Computed values

When a Si dangling bond (backed by two N and one O) with added H near the interface of Si4O5N2 on Si(001) (1.9 Å from interface 1 on the amorphous Si$_{4}$O$_{5}$N$_{2}$ side) is calculated with r2SCAN (remark: one site in one model; a lower structure may be missing; not checked against measurements), the binding energy (positive if bound) relative to interstitial H 4.3 Å into the amorphous Si4O5N2 (Fermi level at the VBM of Si) is 2.05 eV, the binding energy (positive if bound) relative to interstitial H 4.3 Å into the amorphous Si4O5N2 (Fermi level at mid-gap of Si) is 2.72 eV and the binding energy (positive if bound) relative to interstitial H 4.3 Å into the amorphous Si4O5N2 (Fermi level at the CBM of Si) is 2.64 eV.